formula & symmetry & functional & remark & m_e* [m₀] \\
\hline
silver tetrachlorogallate & I-4 & LDA & doubtful: it relaxed to a cell whose proportions differ from the given one's by over 8% & 0.41 \\
Al1 In1 O3 & R3c & LDA & - & 0.29 \\
As1 Rb1 Sn1 & R3m & WC & - & 0.08 \\
As3 Ga7 P3 Sb1 & R3m & r²SCAN & doubtful: the gap is so narrow that the bands may be inverted & 0.08 \\
Ca3 S4 Sr1 & P4/mmm & revTPSS & doubtful & 0.41 \\
Cl6 Rb1 Sc1 Zn1 & P312 & PBEsol & doubtful & 1.70 \\
As3 Ga7 P2 Sb2 & R3m & HISS & - & 0.12 \\
Ga1 In3 Se3 Te1 & Pm & EV93 & doubtful & 0.30 \\
Cs2 H4 Pb1 & I4/mmm & revTPSS & doubtful & 0.11 \\
O4 Pt1 Sn1 & I41md & SG4 & - & 0.44 \\
Br3 Cl1 Pb1 Sr1 & Pmm2 & r²SCAN & - & 0.45 \\
Ga1 In1 N5 Sc3 & Imm2 & PBEsol & doubtful & 0.44 \\
Lu4 O9 Sr3 & R3 & mBEEF & - & 0.43 \\
AuGaS2 & R-3m & PBEsol & - & 0.24 \\
Fr2CuAgSO3 & Cm & r²SCAN & doubtful & 1.16 \\
N6 P1 Sb1 Zn4 & Cm & r²SCAN & - & 0.22 \\
silver(I) cyanide & P6mm & rVV10 & doubtful: it relaxed to a cell whose proportions differ from the given one's by over 8% & 0.36 \\
Ga1 In1 Mg4 N8 Sb2 & Pm & r2SCAN+D3(BJ) & - & 0.18 \\
La1 Li1 Se2 & R-3m & r²SCAN & - & 0.51 \\
O4 S1 Sb4 Se1 & Pm & rVV10 & - & 0.47 \\
Al1 P1 S2 Se2 & C2 & PBEsol & - & 0.61 \\
K1 Li2 Sb1 Se4 & I-42m & r2SCAN+D3(BJ) & - & 0.53 \\
Be1 Ca1 Si1 & F-43m & HSE12s & - & 0.36 \\
Lu2 S4 Sr1 & Fd-3m & PBEsol & - & 0.48 \\